We ran r2SCAN ΔSCF on r2SCAN+rVV10 geometries on a surface Mo atom (bonded to 10 Mo, and to Si of the adsorbate; 0.1 Å above the adsorbate-free surface's top heavy atom; one of 2 alike) beside reacted SiH2I2 (split into Si (on Mo), 2 × H (on Mo) and 2 × I (on Mo)) on bare Mo(110) slab (θ = 0.89 nm⁻²) (remark: its lab check passed, but had no case like this; other products may be lower) and found that its core-level Mo 3d5/2 binding energy (from the Fermi level, calibrated to one measured line) is 227.83 eV, its core-level Mo 3d5/2 binding-energy shift (relative to the substrate's own line) is -0.07 eV, its initial-state part of the Mo 3d5/2 shift (relative to the substrate's own line) is 0.06 eV and its final-state (screening) part of the Mo 3d5/2 shift (relative to the substrate's own line) is -0.13 eV.